Simulation summary

formula, space group, method, energy of formation [eV/atom]
BaSrCu3AmO7, No. 25, r2SCAN+U, -2.0
Gd3In, No. 221, r2SCAN meta-GGA, -0.4